vacuum-separated Hf0.5Zr0.5O2 (111) slab containing 3 cation layers and constructed from the monoclinic structure (space group P21/c), Hf and Zr in alternate planes, with 4 H2O taken up on each face per 49 Å² cell by r2SCAN+rVV10 (remark: not checked against measurements; sensitive to the arrangement of H) -> mean bond length of oxygen with 3 cation neighbours on the face of lower vacuum level E_vac 2.10 angstrom, average Bader charge of 3-fold cation-coordinated oxygen at the lower-vacuum-level surface -1.31 e, mean bond length of oxygen with 4 cation neighbours on the face of lower vacuum level E_vac 2.18 angstrom, average Bader charge of 4-fold cation-coordinated oxygen at the lower-vacuum-level surface -1.35 e, average bond length of OH bonded to 1 cation on the surface with the lower vacuum level 2.13 angstrom, mean Bader charge on OH coordinated to 1 cation on the lower-vacuum-level side -0.70 e
a free-standing (101) film of 8 cation layers cut from tetragonal (P42/nmc) ZrO2, indexed on a 3.6 × 3.6 × 5.2 Å cell, with 4 × (O replaced by 2 F) on each face per 45 Å² cell by r2SCAN+rVV10 (remark: not checked against measurements; it may have no barrier to the lower form; only metastable) -> mean cation–O bond length for 3-coordinate O on the higher-vacuum-level side 2.11 angstrom, average Bader charge of O bonded to 3 cations at the surface with the higher vacuum level -1.30 e, mean cation–O bond length for 4-coordinate O on the higher-vacuum-level side 2.21 angstrom, average Bader charge of O bonded to 4 cations at the surface with the higher vacuum level -1.34 e
vacuum-separated HfO2 (101) slab containing 8 cation layers and constructed from the monoclinic structure (space group P21/c), with 2 H2O taken up on each face per 41 Å² cell by r2SCAN+rVV10 (remark: not checked against measurements) -> average surface M–O_3c bond length 2.09 angstrom, average q_Bader of surface O bound to 3 cations -1.30 e, mean d(M–OH) for surface OH bonded to 1 cation 2.00 angstrom, net Bader charge averaged over surface OH units each bonded to 1 metal ion -0.66 e, avg. M–OH bond length (surface OH, bound to 2 cations) 2.14 angstrom, average Bader charge of surface OH bonded to 2 cations -0.68 e